{"formula": "the reaction Ni(acac)2* → Ni(CH3C(O)CC(CH3)O)(acac)* + H* on Al/Ni-terminated NiAl(110) precovered with 3.0 C2H5 per nm²", "case": "1.64 nm² cell, acac: acetylacetonate", "xc": "RPBE//rev-vdW-DF2", "difference in gas-referenced transition-state energy between the covered and clean surfaces (covered − clean) [eV]": 0.47}
{"formula": "C-site vacancy close to the SiO₂/4H-SiC interface, model 3 with SiO₂ on both polar faces", "case": "in 4H-SiC, 1.2 Å from Si-face SiO₂/4H-SiC(0001) interface 1, site coordinated by 4 Si", "xc": "TASK", "remark": "one site in one model; not converged with the cell's size; the same calculation in HSE06 missed its lab check", "spacing of the (q/q−1) and (q+1/q) charge transition levels, U_eff = ε(q/q−1) − ε(q+1/q), at q = -1 [eV]": -0.02}